With r2SCAN, we obtain for VN in I41md (remark: without LO-TO splitting) a highest phonon wavenumber at q = 0 (without LO–TO splitting) of 687 cm⁻¹.